First-principles data

Q: What does PBE+D3(BJ) give for infinite-layer CuCaO2 (+2% (100) biaxial strain, out-of-plane dimension fixed) (remark: doubtful)?
A: The mean in-plane stress (negative in compression) is 5.013 GPa.

Q: What does PBEsol give for NaPF6 [Fm-3m] (+4.5% biaxial strain in the (001) plane, other dimensions held)?
A: The mean in-plane stress (negative in compression) is 1.737 GPa.